r²SCAN gives GaHfRh₄Zn₂ [P4/mmm, #123] an interband ε_2 at 0.5 eV of 26, an interband ε_2 at 0.75 eV of 25, an interband ε_2 at 1 eV of 23, an interband ε_2 at 1.25 eV of 22, an interband ε_2 at 1.5 eV of 24 and an interband ε_2 at 2 eV of 18.
r²SCAN gives BaPdSi₄ [C2/m, #12] an interband ε_2 at 0.5 eV of 19, an interband ε_2 at 0.75 eV of 23, an interband ε_2 at 1 eV of 24, an interband ε_2 at 1.25 eV of 27, an interband ε_2 at 1.5 eV of 25 and an interband ε_2 at 2 eV of 21.
r²SCAN gives SrCaAg2 [Amm2] an interband ε_2 at 0.5 eV of 42, an interband ε_2 at 0.75 eV of 45, an interband ε_2 at 1 eV of 23, an interband ε_2 at 1.25 eV of 17, an interband ε_2 at 1.5 eV of 12 and an interband ε_2 at 2 eV of 8.8.
r²SCAN predicts that Ga₄Mg [Imma, #74] has an interband ε_2 at 3 eV of 7.7 and an interband ε_2 at 5 eV of 1.9.
r²SCAN predicts that MnNi4Zn3 [R-3m] has an interband ε_2 at 0.5 eV of 38, an interband ε_2 at 0.75 eV of 23, an interband ε_2 at 1 eV of 17, an interband ε_2 at 1.25 eV of 17, an interband ε_2 at 1.5 eV of 18 and an interband ε_2 at 2 eV of 16.
r²SCAN predicts that PSe₃Ti₃ [I4₁32, #214] has an interband ε_2 at 0.5 eV of 63, an interband ε_2 at 0.75 eV of 37, an interband ε_2 at 1 eV of 27, an interband ε_2 at 1.25 eV of 19, an interband ε_2 at 1.5 eV of 17 and an interband ε_2 at 2 eV of 11.
r²SCAN gives HfN₆Ti₄ [Cmcm, #63] an interband ε_2 at 3 eV of 8.1 and an interband ε_2 at 5 eV of 9.3.
r²SCAN gives SrMgGa2 [Pnma] an interband ε_2 at 0.5 eV of 55, an interband ε_2 at 0.75 eV of 35, an interband ε_2 at 1 eV of 25, an interband ε_2 at 1.25 eV of 19, an interband ε_2 at 1.5 eV of 17 and an interband ε_2 at 2 eV of 16.